Calculated properties

N substituting for O at the (110) twin boundary in monoclinic HfO2, in charge state -1, with 1.15 nm² of boundary area per solute atom by DD-PBE0 (remark: not checked against measurements; no finite-size charge correction) => segregation energy from a substitutional site in bulk HfO2 (negative if bound) (most stable site) -0.04 eV